Simulation summary

Q: What does DFT-r2SCAN give for Co4NiSi10 in R-3m?
A: The mean atomic volume is 12.6 Å³/atom.

Task: estimate the DFT-r2SCAN result for K2S3 in Cmc21.
Answer: directionally averaged hole effective mass (harmonic mean) 2.807 m_0

Q: What does Stillinger-Weber (force field) give for ZnHgSTe in R3m?
A: The elastic modulus C<sub>44</sub> is 21.65 GPa, the Poisson's ratio (Hill) is 0.336, the polycrystalline longitudinal elastic wave velocity v<sub>l</sub> is 3.813 km s⁻¹, the polycrystalline transverse sound velocity is 1.894 km s⁻¹ and the Debye temperature Θ<sub>D</sub> from the average sound velocity is 212.0 K.

Q: What does PET-OMat-S (machine-learned potential) give for C<sub>2</sub>HfSiTa<sub>2</sub> in P3m1?
A: The elastic modulus C<sub>44</sub> is 31.04 GPa.

Task: estimate the DFT (LDA) result for vanadium platinum telluride (VPtTe<sub>4</sub>) in P2/m (remark: doubtful: it includes the strain energy of another functional's geometry).
Answer: formation energy per atom -0.27 eV/atom

Q: What does DFT (LDA) give for Ga5AlN6 in R3 (remark: doubtful: it includes the strain energy of another functional's geometry)?
A: The formation energy per atom is -0.97 eV/atom.

Q: What does PET-MAD-S 1.6 (machine-learned potential) give for CdCu4S5 in R3m?
A: The bulk elastic modulus is 81 GPa.

Q: What does PET-OMat-S (machine-learned potential) give for Cs2Au2Br5I in Fmm2?
A: The formation energy per atom is -1.01 eV/atom.